First-principles data

adsorbate-free Cu(111), Br atom (bonded to 3 Cu of the surface; one of 2 alike) of reacted SnBr4 (split into Br2Sn (on Cu) and 2 × Br (on Cu)), coverage 1.14 per nm²; r2SCAN ΔSCF on r2SCAN+rVV10 geometries (remark: its lab check passed, but had no case like this; other products may be lower); E_B(Br 3d5/2) (E_F = 0, calibrated to one experimental line) 68.71 eV
clean GaAs(110) slab, Br atom (bonded to Ga of the surface) of reacted HBr (split into Br (on Ga) and H (on As)), coverage 0.74 per nm²; HSE06 ΔSCF on r2SCAN+rVV10 geometries (remark: its lab check passed, but had no case like this; other products may be lower); Br 3d5/2 XPS peak position on a binding-energy scale zeroed at the adsorbate-free surface's vacuum level and calibrated with one measured line 72.98 eV
gaseous hafnium tetrabromide (HfBr4), Br atom (bonded to Hf; one of 4 alike), isolated molecule; HSE06 ΔSCF on r2SCAN+rVV10 geometries (remark: its lab check passed, but lacked some of these elements); Br 3d5/2 core-electron binding energy (CEBE) relative to vacuum after calibration to a single measured line 76.20 eV; Br 3d5/2 binding energy shift relative to Br bonded to H in gas-phase HBr -1.16 eV
Ir(111), with a quarter layer of O in fcc hollows (2×2), Br atom (bonded to 2 Ir of the surface; accepting an H bond from O) of reacted HBr (split into Br (on Ir) and H (on O)), coverage 0.98 per nm²; RPBE ΔSCF on r2SCAN+rVV10 geometries (remark: other products may be lower); E_B(Br 3d5/2) (E_F = 0, calibrated to one experimental line) 68.83 eV
bare Ru(0001), Br atom (bonded to 3 Ru of the surface) of reacted HBr (split into Br (on Ru) and H (on Ru)), coverage 0.99 per nm²; PBEsol ΔSCF on r2SCAN+rVV10 geometries (remark: other products may be lower); E_B(Br 3d5/2) (E_F = 0, calibrated to one experimental line) 69.40 eV
TiN(111), with a full layer of O in the places of the next N, and H on one O in three, Br atom (bonded to Hf; accepting an H bond from O; one of 4 alike) of intact adsorbed HfBr4, coverage 1.08 per nm²; r2SCAN ΔSCF on r2SCAN+rVV10 geometries (remark: its lab check passed, but had no case like this; an idealized termination); E_B(Br 3d5/2) (E_F = 0, calibrated to one experimental line) 68.97 eV
adsorbate-free W(110), Br atom (bonded to Hf, and to W of the surface; one of 2 alike) of intact adsorbed HfBr4, coverage 0.88 per nm²; RPBE ΔSCF on r2SCAN+rVV10 geometries (remark: its lab check passed, but had no case like this; at best metastable, as a reacted form is lower); E_B(Br 3d5/2) (E_F = 0, calibrated to one experimental line) 69.30 eV
hydroxylated (-111) surface of monoclinic HfO2 with 2.3 terminal and 2.3 bridging OH groups per nm², Br atom (in Br3Hf; bonded to Hf, and to Hf of the surface; Br-Hf 2.75 Å, Br-surface Hf 2.88 Å) of the adsorbed product of the step O-H* + HfBr4 → O-HfBr3* + HBr, coverage 0.76 per nm²; PBEsol ΔSCF on r2SCAN+rVV10 geometries (remark: its lab check passed, but had no case like this; the product may have lower forms); Br 3d5/2 XPS peak position on a binding-energy scale zeroed at the adsorbate-free surface's vacuum level and calibrated with one measured line 73.75 eV
adsorbate-free Mo(110), Br atom (bonded to H, and to 2 Mo of the surface) of intact adsorbed HBr, coverage 0.89 per nm²; r2SCAN ΔSCF on r2SCAN+rVV10 geometries (remark: at best metastable, as a reacted form is lower); E_B(Br 3d5/2) (E_F = 0, calibrated to one experimental line) 71.00 eV
gaseous tin tetrabromide (SnBr4), Br atom (bonded to Sn; one of 4 alike), isolated molecule; PBEsol ΔSCF on r2SCAN+rVV10 geometries; Br 3d5/2 core-electron binding energy (CEBE) relative to vacuum after calibration to a single measured line 76.24 eV; Br 3d5/2 binding energy shift relative to Br bonded to H in gas-phase HBr -1.12 eV
bare C54-TiSi2(001), Br atom (bonded to H, and to Ti of the surface) of intact adsorbed HBr, coverage 0.64 per nm²; PBEsol ΔSCF on r2SCAN+rVV10 geometries (remark: its lab check passed, but had no case like this; the thin slab distorts; the surface is metastable, as it has a lower form; at best metastable, as a reacted form is lower); E_B(Br 3d5/2) (E_F = 0, calibrated to one experimental line) 71.05 eV
Si0.5Ge0.5(100)-(2×1), with one H on each dimer atom, Br atom (bonded to Ge of the surface) of reacted Br2 (split into Br (on Ge) and Br (on Si)), coverage 0.82 per nm²; r2SCAN ΔSCF on r2SCAN+rVV10 geometries (remark: its lab check passed, but had no case like this; one random arrangement of the alloy; other products may be lower); Br 3d5/2 XPS peak position on a binding-energy scale zeroed at the adsorbate-free surface's vacuum level and calibrated with one measured line 73.54 eV